First-principles data

r2SCAN predicts that In3Ga8Sn3 in Immm has a ratio of absorption cross-section to particle volume for a small sphere suspended in water at wavelengths of 400 to 700 nm of 5.0 μm²/μm³ and a ratio of absorption cross-section to particle volume for a small sphere suspended in water at wavelengths of 700 to 1350 nm of 1.4 μm²/μm³.

r2SCAN gives ScZr2AlC in P4/mmm a ratio of absorption cross-section to particle volume for a small sphere suspended in water at wavelengths of 400 to 700 nm of 9.1 μm²/μm³ and a ratio of absorption cross-section to particle volume for a small sphere suspended in water at wavelengths of 700 to 1350 nm of 3.6 μm²/μm³.

r2SCAN predicts that Sc₂Fe₅C₄ in Fmmm, no. 69 has a ratio of absorption cross-section to particle volume for a small sphere suspended in water at wavelengths of 400 to 700 nm of 13 μm²/μm³ and a ratio of absorption cross-section to particle volume for a small sphere suspended in water at wavelengths of 700 to 1350 nm of 5.2 μm²/μm³.

r2SCAN gives Ba₃AlSn₂O₉ in P-3m1, no. 164 a ratio of absorption cross-section to particle volume for a small sphere suspended in water at wavelengths of 400 to 700 nm of 0.78 μm²/μm³ and a ratio of absorption cross-section to particle volume for a small sphere suspended in water at wavelengths of 700 to 1350 nm of 4.8 μm²/μm³.

r2SCAN predicts that CaRhSi₂ in Cmcm, no. 63 has a ratio of absorption cross-section to particle volume for a small sphere suspended in water at wavelengths of 400 to 700 nm of 24 μm²/μm³ and a ratio of absorption cross-section to particle volume for a small sphere suspended in water at wavelengths of 700 to 1350 nm of 7.4 μm²/μm³.

r2SCAN predicts that LaSc3 in P-6m2 has a ratio of absorption cross-section to particle volume for a small sphere suspended in water at wavelengths of 400 to 700 nm of 18 μm²/μm³ and a ratio of absorption cross-section to particle volume for a small sphere suspended in water at wavelengths of 700 to 1350 nm of 4.5 μm²/μm³.

r2SCAN gives RhCuZn₂ in I4/mmm, no. 139 a ratio of absorption cross-section to particle volume for a small sphere suspended in water at wavelengths of 400 to 700 nm of 23 μm²/μm³ and a ratio of absorption cross-section to particle volume for a small sphere suspended in water at wavelengths of 700 to 1350 nm of 5.4 μm²/μm³.

r2SCAN predicts that La₂Pd₄Zn₅ in Fmmm, no. 69 has a ratio of absorption cross-section to particle volume for a small sphere suspended in water at wavelengths of 400 to 700 nm of 21 μm²/μm³ and a ratio of absorption cross-section to particle volume for a small sphere suspended in water at wavelengths of 700 to 1350 nm of 5.1 μm²/μm³.

r2SCAN gives hexagonal MnPtGa a ratio of absorption cross-section to particle volume for a small sphere suspended in water at wavelengths of 400 to 700 nm of 21 μm²/μm³ and a ratio of absorption cross-section to particle volume for a small sphere suspended in water at wavelengths of 700 to 1350 nm of 6.9 μm²/μm³.

r2SCAN gives Ba₃Sr₂Al₅Sn in P-6m2, no. 187 a ratio of absorption cross-section to particle volume for a small sphere suspended in water at wavelengths of 400 to 700 nm of 15 μm²/μm³ and a ratio of absorption cross-section to particle volume for a small sphere suspended in water at wavelengths of 700 to 1350 nm of 5.1 μm²/μm³.

r2SCAN gives La₂RhN₃ in Immm, no. 71 a ratio of absorption cross-section to particle volume for a small sphere suspended in water at wavelengths of 400 to 700 nm of 16 μm²/μm³ and a ratio of absorption cross-section to particle volume for a small sphere suspended in water at wavelengths of 700 to 1350 nm of 7.3 μm²/μm³.

r2SCAN predicts that BaMg₅Si₃ in Cmcm, no. 63 has a ratio of absorption cross-section to particle volume for a small sphere suspended in water at wavelengths of 400 to 700 nm of 8.1 μm²/μm³ and a ratio of absorption cross-section to particle volume for a small sphere suspended in water at wavelengths of 700 to 1350 nm of 1.7 μm²/μm³.

r2SCAN predicts that Sr₂AuGa₃Ge₄ in P-4m2, no. 115 has a ratio of absorption cross-section to particle volume for a small sphere suspended in water at wavelengths of 400 to 700 nm of 13 μm²/μm³ and a ratio of absorption cross-section to particle volume for a small sphere suspended in water at wavelengths of 700 to 1350 nm of 5.0 μm²/μm³.

r2SCAN predicts that Ba₃Rh₂Zn₄ in C2/m, no. 12 has a ratio of absorption cross-section to particle volume for a small sphere suspended in water at wavelengths of 400 to 700 nm of 22 μm²/μm³ and a ratio of absorption cross-section to particle volume for a small sphere suspended in water at wavelengths of 700 to 1350 nm of 6.3 μm²/μm³.

r2SCAN+rVV10 predicts that ZnIn2Bi in P4/mmm has a ratio of absorption cross-section to particle volume for a small sphere suspended in water at wavelengths of 400 to 700 nm of 4.2 μm²/μm³ and a ratio of absorption cross-section to particle volume for a small sphere suspended in water at wavelengths of 700 to 1350 nm of 1.1 μm²/μm³.

r2SCAN predicts that IrPdSn₄ in P4/mmm, no. 123 has a ratio of absorption cross-section to particle volume for a small sphere suspended in water at wavelengths of 400 to 700 nm of 15 μm²/μm³ and a ratio of absorption cross-section to particle volume for a small sphere suspended in water at wavelengths of 700 to 1350 nm of 6.2 μm²/μm³.